DFT results

Within r2SCAN meta-GGA, SrCo2As2 (space group I4/mmm) is found to have an average DOS within approximately ±0.2 eV of the Fermi level of 0.552 states/eV per atom, a degree of spin polarisation around E_F of 20.73 % and a maximum local spin moment of 0.698 μ_B.
A 2D sheet of aluminium antimonide (uniaxially strained in-plane by -1.5%, normal to a shortest lattice vector) was studied in DFT (PBEsol), where its electron work function equals 4.22 eV.
Cs2NaFeF6 (space group Fm-3m, #225) was studied in PBE+U, where its maximum local spin moment equals 4.368 μ_B.
α-bismuth sesquioxide (under biaxial strain of +1.5% in the (010) plane) was studied in DFT (PBEsol), where its CBM effective mass equals 0.81 m₀.